Simulation summary

compound & system & functional & remark & result \\
\hline
Al(C$_2$H$_5$)I$_2$* → Al(C$_2$H$_5$)I* + I* on Al/Cu-terminated η2-CuAl(001) (axes b < c < a) & - & harmonic transition-state theory on rev-vdW-DF2 & this method missed its lab check on barriers & lg(k$_{fwd}$/s⁻¹) at 200 °C 9.6; lg(k$_{fwd}$/s⁻¹) at 300 °C 10.1; lg(k$_{fwd}$/s⁻¹) at 400 °C 10.4; base-10 logarithm of the per-site reverse rate constant in s⁻¹ at 300 °C and unit coverages 10.4; log₁₀ of the surface reaction probability per collision from the gas phase at 300 °C 0.0 \\
dissociation of adsorbed N$_2$H$_4$ into adsorbed NH$_2$NH and H on F-precovered Rh(111) (11.9 F atoms per nm²) & lateral cell area: 1.01 nm² & harmonic transition-state theory on RPBE//rev-vdW-DF2 & a lower path, on which other bonds change too, may exist & lg(k$_{fwd}$/s⁻¹) at 200 °C -10.8; lg(k$_{fwd}$/s⁻¹) at 300 °C -6.5; lg(k$_{fwd}$/s⁻¹) at 400 °C -3.5; base-10 logarithm of the per-site reverse rate constant in s⁻¹ at 300 °C and unit coverages 0.8 \\
*CH2C(O)CCHCHC → *CHC(O)CCHCHC + *H over Pt(111) & - & harmonic transition-state theory on r²SCAN+rVV10//rev-vdW-DF2 & the same calculation in rev-vdW-DF2 missed its lab check on barriers & lg(k$_{fwd}$/s⁻¹) at 200 °C 6.6; lg(k$_{fwd}$/s⁻¹) at 300 °C 7.8; lg(k$_{fwd}$/s⁻¹) at 400 °C 8.6; base-10 logarithm of the per-site reverse rate constant in s⁻¹ at 300 °C and unit coverages 6.1 \\
reaction step c-C5H5* → CHCHCHCHCH* over Cu(111) & - & harmonic transition-state theory on RPBE//rev-vdW-DF2 & - & lg(k$_{fwd}$/s⁻¹) at 200 °C -9.0; lg(k$_{fwd}$/s⁻¹) at 300 °C -5.3; lg(k$_{fwd}$/s⁻¹) at 400 °C -2.7; log₁₀ of the backward rate constant k$_b$ (s⁻¹) at 300 °C 8.9 \\
decomposition of adsorbed Hf(NH)Cl$_2$ to adsorbed HfCl$_2$ and adsorbed NH on Hf/N-terminated HfN(100) & - & harmonic transition-state theory on r²SCAN+rVV10//rev-vdW-DF2 & the same calculation in rev-vdW-DF2 missed its lab check on barriers & lg(k$_{fwd}$/s⁻¹) at 200 °C -9.7; lg(k$_{fwd}$/s⁻¹) at 300 °C -5.7; lg(k$_{fwd}$/s⁻¹) at 400 °C -2.8; base-10 logarithm of the per-site reverse rate constant in s⁻¹ at 300 °C and unit coverages 6.8 \\
reaction Ru(acac)* → Ru* + acac* on Al/Ru-terminated RuAl(110) & acac: acetylacetonate & harmonic transition-state theory on rev-vdW-DF2 & this method missed its lab check on barriers & lg(k$_{fwd}$/s⁻¹) at 200 °C 7.3; lg(k$_{fwd}$/s⁻¹) at 300 °C 8.2; lg(k$_{fwd}$/s⁻¹) at 400 °C 8.8; base-10 logarithm of the per-site reverse rate constant in s⁻¹ at 300 °C and unit coverages 8.4 \\
the reaction Ta(NH3)Cp(CO)2* → TaCp(CO)2* + NH3* on N-terminated ε-TaN(10-11) & - & harmonic transition-state theory on optB88-vdW//rev-vdW-DF2 & the same calculation in rev-vdW-DF2 missed its lab check on barriers; a bond is so stretched that an adsorbate may be little more than its pieces; a pose with a barely broken bond is lower; further bonds break past the saddle & lg(k$_{fwd}$/s⁻¹) at 200 °C 8.2; lg(k$_{fwd}$/s⁻¹) at 300 °C 9.2; lg(k$_{fwd}$/s⁻¹) at 400 °C 9.8 \\
reaction Zr(CH3)2Cp2* → Zr(cyclo[CCHCHCHCH])(CH3)2(Cp)* + H* on Si-terminated ZrSi2(021) (axes c < a < b) & - & harmonic transition-state theory on optB88-vdW//rev-vdW-DF2 & the same calculation in rev-vdW-DF2 missed its lab check on barriers; a lower path, on which other bonds change too, may exist & lg(k$_{fwd}$/s⁻¹) at 200 °C 0.4; lg(k$_{fwd}$/s⁻¹) at 300 °C 2.4; lg(k$_{fwd}$/s⁻¹) at 400 °C 3.7; base-10 logarithm of the per-site reverse rate constant in s⁻¹ at 300 °C and unit coverages -3.3; log₁₀ of the surface reaction probability per collision from the gas phase at 300 °C -5.6 \\
loss of one F atom from adsorbed RuF5 to the Ru(0001) surface, leaving RuF4* and F*, at a fluorine precoverage of 11.8 atoms per nm² & 1.02 nm² cell & harmonic transition-state theory on RPBE//rev-vdW-DF2 & an adsorbed state may be short-lived; the barrier may be too high, as the path starts above the reactants' lowest state; may be too fast, as any rise to the separated fragments isn't counted; the reactant is unbound in this method, so this means little & lg(k$_{fwd}$/s⁻¹) at 200 °C 9.3; lg(k$_{fwd}$/s⁻¹) at 300 °C 10.2; lg(k$_{fwd}$/s⁻¹) at 400 °C 10.8 \\
reaction Mo(PhEt)2* + O* → Mo(cyclo[C(CHCH3)CHCHCHCHCH])(PhEt)* + OH* on Mo(111) & PhEt: ethylbenzene & harmonic transition-state theory on rev-vdW-DF2 & this method missed its lab check on barriers; an adsorbate's ring lies on the surface, and has nearly left its metal & log10 of the forward rate constant in s⁻¹ at 200 °C, per site at unit coverages 6.1; log10 of the forward rate constant in s⁻¹ at 300 °C, per site at unit coverages 7.1; log10 of the forward rate constant in s⁻¹ at 400 °C, per site at unit coverages 7.9 \\
the reaction COOH* → CO* + OH* on Al-terminated Ni2Al3(10-11) & - & harmonic transition-state theory on rev-vdW-DF2 & this method missed its lab check on barriers & lg(k$_{fwd}$/s⁻¹) at 200 °C 6.8; lg(k$_{fwd}$/s⁻¹) at 300 °C 7.9; lg(k$_{fwd}$/s⁻¹) at 400 °C 8.6; base-10 logarithm of the per-site reverse rate constant in s⁻¹ at 300 °C and unit coverages -1.2 \\
dissociation of Ti(CH$_3$)Cl$_3$* into TiCl$_3$* and CH$_3$* on the Al-terminated Al$_3$Ti(110) slab precovered by C$_2$H$_5$ at 5.7 per nm² & lateral cell area: 1.4 nm² & harmonic transition-state theory on r²SCAN+rVV10//rev-vdW-DF2 & the same calculation in rev-vdW-DF2 missed its lab check on clean surfaces' barriers; an adsorbed state may be short-lived; the program warned about an electronic state; the layer rearranges into a higher form than its reference, and a lower one may exist; a lower path may have been missed; only an estimate, as no saddle converged; may be too fast, as any rise to the separated fragments isn't counted & lg(k$_{fwd}$/s⁻¹) at 200 °C -6.2; lg(k$_{fwd}$/s⁻¹) at 300 °C -3.0; lg(k$_{fwd}$/s⁻¹) at 400 °C -0.7 \\
the reaction CH2C(C)CH* → CH2CC* + CH* on Al/Cu-terminated θ-CuAl2(101) & - & harmonic transition-state theory on r²SCAN+rVV10//rev-vdW-DF2 & the same calculation in rev-vdW-DF2 missed its lab check on barriers & lg(k$_{fwd}$/s⁻¹) at 200 °C -1.3; lg(k$_{fwd}$/s⁻¹) at 300 °C 1.3; lg(k$_{fwd}$/s⁻¹) at 400 °C 3.1; base-10 logarithm of the per-site reverse rate constant in s⁻¹ at 300 °C and unit coverages 6.6 \\
reaction Al(C2H5)(MeCp)* → Al(MeCp)* + C2H5* on Al-terminated D023-ZrAl3(110) & - & harmonic transition-state theory on optB88-vdW//rev-vdW-DF2 & the same calculation in rev-vdW-DF2 missed its lab check on barriers & lg(k$_{fwd}$/s⁻¹) at 200 °C 11.3; lg(k$_{fwd}$/s⁻¹) at 300 °C 11.6; lg(k$_{fwd}$/s⁻¹) at 400 °C 11.7; base-10 logarithm of the per-site reverse rate constant in s⁻¹ at 300 °C and unit coverages 10.3 \\
reaction HCl* → Cl* + H* on Al-terminated γ-TiAl(110) precovered with 11.0 Cl per nm² & lateral cell area: 1.37 nm² & harmonic transition-state theory on r²SCAN+rVV10//rev-vdW-DF2 & the same calculation in rev-vdW-DF2 missed its lab check on clean surfaces' barriers; the surface itself rearranges; the layer rearranges into a lower form than its reference; the layer has a lower arrangement that the search missed; counts from the reactant's rearranged layer; the top may be too high, as its layer is in a higher form than the reactant's; may include a further rebuilding of the surface; the layer is metastable; the slab's lower magnetic state isn't used & lg(k$_{fwd}$/s⁻¹) at 200 °C -11.9; lg(k$_{fwd}$/s⁻¹) at 300 °C -7.9; lg(k$_{fwd}$/s⁻¹) at 400 °C -5.0 \\
reaction W((CH3)3CN)2(N(CH3)2)2* → W((CH3)3CN)(N(CH3)2)2* + (CH3)3CN* on Si-terminated tetragonal WSi2(112) & - & harmonic transition-state theory on r²SCAN+rVV10//rev-vdW-DF2 & the same calculation in rev-vdW-DF2 missed its lab check on barriers & lg(k$_{fwd}$/s⁻¹) at 200 °C -11.6; lg(k$_{fwd}$/s⁻¹) at 300 °C -7.4; lg(k$_{fwd}$/s⁻¹) at 400 °C -4.4; base-10 logarithm of the per-site reverse rate constant in s⁻¹ at 300 °C and unit coverages -18.3; log₁₀ of the surface reaction probability per collision from the gas phase at 300 °C -0.3 \\